HfSn2SiO8 in Cmm2, -0.75% [010] uniaxial strain
functional: r2SCAN+rVV10
CBM effective mass: 0.34 m₀

AlBN2 in P-3m1
functional: rVV10
CBM effective mass: 0.88 m₀

In3GaSe2S2 in P3m1, (0001) biaxial strain, ε = -1.5%
functional: DFT-LDA
CBM effective mass: 0.11 m₀

ZrSiC2 in P3m1
functional: PW91
remark: doubtful
CBM effective mass: 0.52 m₀

NbAsO5 in P4/nmm
functional: BLYP
CBM effective mass: 0.48 m₀

K2AgBi in Cmcm, -1.5% [100] uniaxial strain
functional: GGA-PBE
CBM effective mass: 0.16 m₀

Mg2ZrSiO6 in R3
functional: GGA-PBE
CBM effective mass: 0.92 m₀

GeSi2O6 in C2, -4.5% biaxial strain in the (001) plane, other dimensions held
functional: GGA-PBEsol
CBM effective mass: 0.50 m₀

Ge3SiO8 in C2/m, -1.6% [001] uniaxial strain
functional: GGA-PBEsol
CBM effective mass: 0.28 m₀

Mg2SnGeO6 in R3, +2% uniaxial strain along [11-20], other dimensions held
functional: r2SCAN+rVV10
CBM effective mass: 0.31 m₀

beta-Si3N4, +0.75% [0001] uniaxial strain
functional: GFN1-xTB (tight binding)
CBM effective mass: 1.30 m₀
experiment: Si3N4 (amorphous): electron mass 0.5 m_e (film, approximate value)

Hf3ZrO8 in C2/c
functional: GGA-PBE
CBM effective mass: 0.96 m₀

Rb2CsScF6 in I4/m, (110) biaxial strain, ε = +2.4%
functional: DFT-LDA
CBM effective mass: 0.49 m₀

YGaAl2N4 in P-42m, +1% [001] uniaxial strain
functional: WC
CBM effective mass: 0.23 m₀

BaSrHf2O6 in Fm-3m
functional: GGA-PBE
CBM effective mass: 0.48 m₀

SnSiC2 in R3m
functional: r2SCAN meta-GGA
CBM effective mass: 0.31 m₀

Al2PAs in R3m, -1.5% uniaxial strain along [0001]
functional: GGA-PBE
CBM effective mass: 0.33 m₀

Ga2AlN3 in P63mc
functional: GGA-PBE
CBM effective mass: 0.21 m₀

Ga2AlP3 in P63mc
functional: PBE+D3(BJ)
CBM effective mass: 0.33 m₀

Sc2AsPO8 in I-4m2, (001) biaxial strain, ε = -0.75%
functional: GGA-PBEsol
remark: doubtful
CBM effective mass: 0.90 m₀

MgLu2O4 in I4/mmm
functional: LAK
remark: doubtful
CBM effective mass: 0.51 m₀

Na2AgInF6 in Fm-3m
functional: r2SCAN meta-GGA
CBM effective mass: 0.51 m₀

ScPb2NbO6 in Amm2, -0.5% biaxial strain in the (001) plane
functional: MS2
remark: doubtful
CBM effective mass: 0.35 m₀

cubic AlN in F-43m
functional: GGA-PBE
CBM effective mass: 0.37 m₀

tetragonal CaCl2
functional: GGA-PBEsol
CBM effective mass: 0.92 m₀

Al5PAs4 in R3m, (0001) biaxial strain, ε = -1%
functional: GGA-PBEsol
CBM effective mass: 0.31 m₀

Ga2CS in R3m
functional: WC
CBM effective mass: 0.32 m₀

Hf2TiO6 in P-3m1, on the lattice of Hf2ZrO6
functional: r2SCAN meta-GGA
remark: doubtful
CBM effective mass: 2.59 m₀

WMo3S3Se5 in P3m1, +3% shear strain between [0001] and [1-100]
functional: PBE+D3(BJ)
remark: doubtful: the gap is so narrow that the bands may be inverted
CBM effective mass: 0.63 m₀

novgorodovaite (CaCH2O3Cl), (001) biaxial strain, ε = +2%
functional: DFT-LDA
remark: doubtful
CBM effective mass: 2.67 m₀

CdHgZn2S4 in P3m1, P = 4 GPa
functional: r2SCAN+D3(BJ)
CBM effective mass: 0.15 m₀

Al2Ga6Te3Se3S2 in Pm, P = 1.5 GPa
functional: GLLB-SC
CBM effective mass: 0.54 m₀